First-principles data

PBEsol gives In3Ni3RuTi (Amm2) a formation enthalpy of -0.21 eV per atom.
MACE-MPA-0 (machine-learned potential) gives Na3Cu3P2Se2S6 (P1) a formation enthalpy of -0.54 eV per atom.
BEEF-vdW predicts that VZrHfS6 (Cm) (in the ferromagnetic phase) (remark: doubtful: it includes the strain energy of another functional's geometry) has a formation enthalpy of -1.32 eV per atom.
PET-OMAD-S (machine-learned potential) gives ordered Cd0.4Hg0.2Mg0.4S0.8Se0.2 (C2) (ordered C2 structure with 56% unlike-atom pairs) a formation enthalpy of -0.78 eV per atom.